tellurium (Te) (space group No. 152) was studied in DFT-LDA, where its lowest q = 0 optical phonon frequency ν<sub>opt</sub> (minus sign if imaginary) equals 78.25 cm^-1. Within DFT (PBEsol), Li<sub>2</sub>Ag (space group No. 191) is found to have a lowest q = 0 optical phonon frequency ν<sub>opt</sub> (minus sign if imaginary) of -75.44 cm^-1. Within PET-MAD-S 1.6+D3(BJ) (machine-learned potential), Sc<sub>4</sub>GaN<sub>5</sub> (space group No. 160) is found to have a lowest q = 0 optical phonon frequency ν<sub>opt</sub> (minus sign if imaginary) of 66.12 cm^-1. Mn<sub>2</sub>NiCo (space group No. 25) was studied in MEAM (force field), where its lowest q = 0 optical phonon frequency ν<sub>opt</sub> (minus sign if imaginary) equals 130.0 cm^-1. Within DFT (PBEsol), FeAsCl (space group Pmn21) (at 2.5 GPa) is found to have a lowest q = 0 optical phonon frequency ν<sub>opt</sub> (minus sign if imaginary) of 132.0 cm^-1. Within DFT (PBEsol), D019 Ti3Ga (space group P63/mmc) (-1.5% biaxial strain in the (0001) plane) is found to have a lowest q = 0 optical phonon frequency ν<sub>opt</sub> (minus sign if imaginary) of 134.8 cm^-1. cadmium chloride (CdCl<sub>2</sub>) (space group No. 166) was studied in r²SCAN+D3(BJ)-ATM, where its lowest q = 0 optical phonon frequency ν<sub>opt</sub> (minus sign if imaginary) equals 133.7 cm^-1, its relative permittivity ε<sub>r</sub> (electronic contribution, averaged over directions) equals 3.240, its directionally averaged long-wavelength refractive index equals 1.800 and its optical birefringence (extraordinary minus ordinary) equals -0.152. When CdCl2 (R-3m) is measured, the refractive index is 1.85 (at 589 nm, middle principal value). Within RPBE, TiWC (space group No. 156) is found to have a lowest q = 0 optical phonon frequency ν<sub>opt</sub> (minus sign if imaginary) of 175.7 cm^-1. Within DFT (PBEsol), MgSnN2 (space group P3m1) is found to have a lowest q = 0 optical phonon frequency ν<sub>opt</sub> (minus sign if imaginary) of 125.5 cm^-1. Within DFT (PBEsol), Li<sub>2</sub>GaAlO<sub>4</sub> (space group No. 12) is found to have a lowest q = 0 optical phonon frequency ν<sub>opt</sub> (minus sign if imaginary) of 227.3 cm^-1, a relative permittivity ε<sub>r</sub> (electronic contribution, averaged over directions) of 3.420 and a directionally averaged long-wavelength refractive index of 1.849. NbRuCo (space group Imma) was studied in DFT (PBEsol), where its lowest q = 0 optical phonon frequency ν<sub>opt</sub> (minus sign if imaginary) equals -120.1 cm^-1. Within PET-OMAD-S+D3(BJ) (machine-learned potential), clinocervantite (antimony tetroxide) (uniaxial strain ε = +3% along [100]) is found to have a lowest q = 0 optical phonon frequency ν<sub>opt</sub> (minus sign if imaginary) of 78.60 cm^-1. ScAlN<sub>2</sub> (space group No. 123) (uniaxial strain ε = -2% along [100]) was studied in DFT (PBEsol) (remark: doubtful), where its lowest q = 0 optical phonon frequency ν<sub>opt</sub> (minus sign if imaginary) equals 163.3 cm^-1. LuCuSbI (space group P3m1) was studied in PET-OMat-S+D3(BJ) (machine-learned potential), where its lowest q = 0 optical phonon frequency ν<sub>opt</sub> (minus sign if imaginary) equals 25.95 cm^-1. cubic diamond (carbon) ((110) plane strained biaxially by +3%, remaining dimensions unchanged) was studied in DFT (PBE), where its lowest q = 0 optical phonon frequency ν<sub>opt</sub> (minus sign if imaginary) equals 1183 cm^-1. RuCoSi<sub>4</sub> (space group No. 166) was studied in PET-OMat-S (machine-learned potential), where its lowest q = 0 optical phonon frequency ν<sub>opt</sub> (minus sign if imaginary) equals 117.7 cm^-1. YScN2 (space group P4/mmm) was studied in DFT (PBE), where its lowest q = 0 optical phonon frequency ν<sub>opt</sub> (minus sign if imaginary) equals -168.8 cm^-1. Within PET-OMat-S (machine-learned potential), TiNbWN3 (space group Imm2) is found to have a lowest q = 0 optical phonon frequency ν<sub>opt</sub> (minus sign if imaginary) of -136.4 cm^-1. Within SevenNet-l3i5 (machine-learned potential), TiMoN<sub>2</sub> (space group No. 194) (P = 8 GPa) is found to have a lowest q = 0 optical phonon frequency ν<sub>opt</sub> (minus sign if imaginary) of -121.4 cm^-1. TaWGe<sub>2</sub>Si<sub>2</sub> (space group No. 8) was studied in PET-OMAD-S (machine-learned potential), where its lowest q = 0 optical phonon frequency ν<sub>opt</sub> (minus sign if imaginary) equals 131.8 cm^-1. Ga<sub>2</sub>GeSiO<sub>7</sub> (space group No. 8) was studied in MACE-MPA-0 (machine-learned potential), where its lowest q = 0 optical phonon frequency ν<sub>opt</sub> (minus sign if imaginary) equals -34.48 cm^-1. Within GFN1-xTB (tight binding), WMoSSe<sub>3</sub> (space group No. 8) is found to have a lowest q = 0 optical phonon frequency ν<sub>opt</sub> (minus sign if imaginary) of 91.86 cm^-1. corundum-type In2O3 (space group R-3c) was studied in DFT (PBEsol), where its lowest q = 0 optical phonon frequency ν<sub>opt</sub> (minus sign if imaginary) equals 122.5 cm^-1. Within Stillinger-Weber (force field), Cd<sub>4</sub>HgS<sub>5</sub> (space group No. 160) is found to have a lowest q = 0 optical phonon frequency ν<sub>opt</sub> (minus sign if imaginary) of 44.42 cm^-1.